Computed values

compound, case, functional, remark, result
clean hexagonal La2O3(0001), "C atom (bonded to 3 H and N; one of 2 alike) of intact adsorbed SiMe3(NMe2), surface concentration Γ = 0.83 nm⁻²", r²SCAN ΔSCF on r²SCAN+rVV10 geometries, "not checked against measurements; a little less sure, as it converged slowly", C 1s CLS (reference: C bonded to 3 H and 1 N in gaseous TMSDMA) -0.69 eV; relaxation contribution to the C 1s XPS chemical shift (referenced to C with 3 H and one N as bonded neighbors in TMSDMA vapor) -1.18 eV
cubic yttrium oxide, "Ge_Y-Si_Y associate, most stable geometry for each charge state", hybrid DFT (HSE06), not checked against measurements, "algebraically smallest eigenvalue of Pij, the elastic dipole tensor, in the 0 charge state (positive if the crystal expands) -11.5 eV; second-largest principal component of the elastic dipole tensor for charge state 0 (positive if the defect expands the lattice) -5.9 eV; maximum eigenvalue of the elastic dipole tensor Pij for q = 0 (positive = expansive) -4.8 eV"
"Ru(0001), with a quarter layer of O in hcp hollows (2×2)", "C atom (bonded to H and 2 C; one of 9 alike) of intact adsorbed Mo(C6H6)2, coverage 0.99 per nm²", r²SCAN ΔSCF on r²SCAN+rVV10 geometries, "its lab check passed, but had no case like this; partly dissociated, with a bond stretched by over 18%; at best metastable, as a reacted form is lower; a bond of the surface opens", C 1s core-level binding energy relative to EF (calibrated against one experimental peak) 284.17 eV
"Si(100)-(2×1), with one H on each dimer atom", "etch step (*Ge)(*Si)(*SiH)SiF + HF(g) + H2O(g) → (*Ge)(*Si)SiF2 + *SiH2 + H2O(g) (HF breaking the Si-Si dimer bond, with H2O as the proton's relay; Ge in place of one of the site's Si neighbours), 1.18 nm² cell", RPBE//r²SCAN+rVV10, not checked against measurements, ΔEco-ads of the two molecules prior to reaction (negative means binding) -0.06 eV